With rev-vdW-DF2, we obtain for the reaction Ti(CH3)Cl2* → Ti(CH3)Cl* + Cl* on Si-terminated C49-TiSi2(021) (axes a < c < b) (remark: the saddle has no imaginary mode on a rigid slab; the barrier may be far too high, as the path may not begin at the reactant's lowest pose; the saddle is mainly another motion than the bond's breaking) a r(Ti···Cl) of the scissile bond in the transition structure of 2.49 Å, a Q_ads^TS (Bader, net) of -0.46 e and a ZPE(TS) − ZPE(reactant state) of -0.01 eV.